r2SCAN meta-GGA gives Ga_Ni substitutional defect in amorphous Ni55W45 (site average) (remark: this method missed its lab check; a learned potential made the glass; some hops end in hardly any well; only 2 sites gave a value; sites were chosen for an easy hop of the host's atom) an activation energy of the vacancy hop relative to Ni's own (barrier difference less binding) of -0.21 eV.